Simulation summary

Crystal, Case, Functional, "ZPE correction to the reaction energy, separated reactants → product [eV]"
Si(111) with H termination away from the reaction site, "reaction BCl3(g) → BCl2* + Cl* (dissociative adsorption) at two neighbouring top atoms (bare Si and bare Si), 1.15 nm² cell", r2SCAN+rVV10, 0.03